r²SCAN run on Nb13W3 (space group Amm2), neutral W vacancy (next to 7 Nb and 1 W), 32-atom cell finished: DOS near EF (about ±0.4 eV) = 1.109 states/eV per atom
AM05 run on kesterite Cu2ZnGeS4, Ta-on-Cu substitution (TaCu) (site 1 of 2), 1 in 10 (remark: doubtful: the moment doesn't fit the electron count, so bands are partly filled on this k-mesh) finished: total magnetization of the cell = 0.604 μB, maximum site-projected spin moment = 0.448 μB
HSE06 run on Ba2Sr8Mg (space group P4/mmm), neutral vacant Sr site (VSr) (site 2 of 3), 33-atom cell, from the pure elements (remark: doubtful: it includes the strain energy of another functional's geometry) finished: formation enthalpy = 0.96 eV
r²SCAN run on MgTi2O4 (space group R3m), N-on-O substitution (NO) (site 4 of 4), 1 in 16 finished: substitution energy = 2.33 eV
PBEsol run on Ta3W4N7 (space group P-6m2) finished: elastic modulus C33 = 765.7 GPa, elastic modulus C44 = 163.6 GPa, ν_VRH = 0.273
N12-SX run on KBaHgSb (110) (space group F-43m), 11.6 Å film finished: ionization energy = 2.98 eV
TASK run on FrGaSSe (110) (space group P-1), 10.6 Å film finished: EA = 1.10 eV
BEEF-vdW run on Rh8Cu (space group I4/mmm) (remark: doubtful: it includes the strain energy of another functional's geometry) finished: formation energy per atom = 0.07 eV per atom
mBEEF run on Li3RhH4 (space group Cmcm) finished: calculated widest DOS gap near the Fermi level EF = 0.453 eV, calculated energy of the lowest unoccupied state relative to the highest occupied state = 0.453 eV
LDA run on ZrNbAlC (space group P-3m1) finished: calculated energy gap = 0.00 eV
r²SCAN+rVV10 run on IrRh2NiAl4 (10-10) (space group R-3m), 6.0 Å film finished: work function = 4.51 eV
r²SCAN+rVV10 run on CrIr (100) (space group Cmmm), 11.4 Å film (remark: doubtful: the run may have ended in a false, metastable or unconverged electronic or spin state) finished: γ_surf = 3.15 J/m²
r²SCAN+D3(BJ)-ATM run on Ba5InAl5 (space group P-6m2), Cd-on-Al substitution (CdAl) (4-fold site), 1 in 15 (remark: doubtful: the cells may differ in a second way, such as a distortion that only some of them made, so their differences needn't come from the stated change) finished: substitution energy = 0.11 eV
r²SCAN run on Hf2PtGa2 (space group C2/m), Zr-on-Hf substitution (ZrHf) (10-fold site), 1 in 12 finished: lattice constant a = 10.06 Å, cell length b = 4.082 Å, lattice parameter c = 9.658 Å, doped-site bond distance d_avg, averaged over the 10 nearest neighbours = 2.991 Å, volume change per atom = 0.220 %
r²SCAN+SOC run on CaZnIn5 (space group P4/mmm), Hf substituting for Ca, 1 in 4 (remark: doubtful: it includes the strain energy of another functional's geometry) finished: substitution energy = 1.65 eV
r²SCAN run on Ca5Ir3S9O3 (space group P-62m) (remark: doubtful: the cells may be in different spin or electronic states, so their differences needn't come from the stated change) finished: DOS near EF (about ±0.4 eV) = 0.471 states/eV per atom
MS-PBEl run on Y3PS2 (space group P-3m1) (remark: doubtful: it includes the strain energy of another functional's geometry) finished: formation energy per atom = -1.97 eV per atom
PBEsol run on CaCr2Se4 (space group P2/m), Mn-on-Cr substitution (MnCr) (site 2 of 2), 1 in 8 finished: total magnetization of the cell = 25 μB, maximum site-projected spin moment = 3.739 μB
GFN1-xTB (tight binding) run on Si3C (space group Cmcm), neutral vacant C site (VC), 32-atom cell finished: DOS near EF (about ±0.4 eV) = 0.159 states/eV per atom
HSE06+D3 run on Te4O4SeS3 (space group Cm) finished: calculated energy gap = 2.34 eV
PBEsol run on Mo2RuNi (space group I4/mmm) finished: calculated energy gap = 0.00 eV
r²SCAN run on Hg3Zn4S7 (space group I-4m2) finished: lattice constant a = 3.939 Å, lattice parameter c = 39.91 Å
PBEsol run on Fe2IrCo5 (space group I4/mmm), neutral Co antisite on the Fe site (CoFe), 32-atom cell, from the pure elements finished: formation enthalpy = 0.37 eV
vdW-DF2 run on CaP3, thin (110)-oriented layer, about 11 Å thick, with Sb for the outermost P finished: DOS near EF (about ±0.2 eV) = 0.478 states/eV per atom